DFT results

We ran r2SCAN+rVV10 on an isolated slab with 6 metal-atom layers built from bulk ferroelectric Pca21 Hf0.5Zr0.5O2 in the (010) orientation (polar axis c, Hf and Zr in alternate planes, 2×1 cell, bare, doped with 2 N for O and 1 O vacancy per 53 Å² cell, dopants in the second cation layer) (remark: not checked against measurements; the k-mesh can miss a band edge) and found that its vacuum level on the side nearer the dopants minus the valence band edge energy is 7.74 eV, its IP (far surface) is 8.08 eV, its electron affinity Eea of the film face nearer the dopant atoms is 4.22 eV, its χ (surface far from the dopants) is 4.56 eV and its computed Eg (counting any surface states) is 3.52 eV.
We ran r2SCAN+rVV10 on an isolated slab with 6 metal-atom layers built from bulk ferroelectric Pca21 HfO2 in the (010) orientation (polar axis c, 2×1 cell, bare, doped with 2 N for O and 1 O vacancy per 53 Å² cell, dopants in the middle layers) (remark: not checked against measurements; the doped film is only metastable; the k-mesh can miss a band edge) and found that its ionisation potential at the surface with the higher vacuum level before doping is 8.13 eV, its IP (face with the lower vacuum level prior to doping) is 8.12 eV, its electron affinity on the side that had the higher vacuum level in the undoped film is 4.19 eV, its electron affinity at the face with the lower vacuum level before doping is 4.18 eV and its computed Eg (counting any surface states) is 3.94 eV.